monoclinic Ti8VBi2 in C2/m, no. 12 by r²SCAN → nearest neighbours (Ti–V) 2.38 Å, nearest neighbours (Ti–Ti) 2.66 Å, nearest neighbours (Ti–Bi) 2.94 Å
orthorhombic Hf6Fe5Ir in Cmmm, no. 65 by r²SCAN → states at Fermi level with spin-orbit coupling 0.34 per eV per atom, cohesive energy with spin-orbit coupling 5.78 eV/atom